- Mg3AgCu2 [P4/mmm, #123]: optB88-vdW D(E) averaged from about 0.2 eV below to about 0.2 eV above E_F 0.304 states/eV per atom